First-principles data

crystal  symmetry  functional  unscreened plasma energy of free electrons [eV]  least unscreened plasma energy over polarisations [eV]  lowest plasmon [eV]  width of clear window above plasmon [eV]  sunlight absorbed by an opaque piece [%]  daylight through a 10 nm film [%]
KIr$_{2}$As$_{2}$  I4/mmm, No. 139  r²SCAN  3.43  1.71  0.94  0.00  62  35